Formula & Space group & Method & Volume [Å³ per atom] \\
\hline
Sc6TaVO2 & Fm-3m & DFT (LDA) & 16.0 \\